{"formula": "scandium vanadate", "sg": "Cmcm, #63", "xc": "NEVPT2", "position of the Cr³⁺ ⁴T_2 absorption band [eV]": 1.83, "position of the Cr³⁺ ⁴T_1(⁴F) absorption band [eV]": 2.88}
{"formula": "Al2O15Re2V2", "sg": "R-3, #148", "xc": "NEVPT2", "position of the Cr³⁺ ⁴T_2 absorption band [eV]": 1.94, "position of the Cr³⁺ ⁴T_1(⁴F) absorption band [eV]": 2.92}
{"formula": "Li5O4Sc", "sg": "P2/m, #10", "xc": "NEVPT2", "position of the Cr³⁺ ⁴T_2 absorption band [eV]": 1.97, "position of the Cr³⁺ ⁴T_1(⁴F) absorption band [eV]": 3.02}